α-cristobalite SiO2(101) with NH2 at an areal density of 4.9 × 10¹⁴ cm⁻², reaction N-H* + AlMe3 → N-AlMe2* + CH4 (first ligand exchange), lateral cell size 1.63 nm² by HSE06-D3(BJ)//r²SCAN+rVV10 (remark: r2SCAN+rVV10 missed its lab check on barriers; the surface is metastable, as it has a lower form) → activation barrier (from the adsorbed state) 1.26 eV, transition-state energy (relative to the separated reactants) -0.31 eV, reverse barrier (from the adsorbed products) 1.42 eV
Si(111) with a monolayer of H (one on each outermost Si atom), etch step (*Si)SiI3 + HCl(g) → *SiH + SiI3Cl(g) (HCl breaking the last Si-Si back bond), 1.15 nm² slab model by rev-vdW-DF2//r²SCAN+rVV10 (remark: r2SCAN+rVV10 missed its lab check on barriers; a lower path may exist) → activation barrier (from the adsorbed state) 2.16 eV, transition-state energy (relative to the separated reactants) 1.92 eV, reverse barrier (from the adsorbed products) 2.60 eV, overall barrier (largest rise from any state to a later one, desorption included) 2.16 eV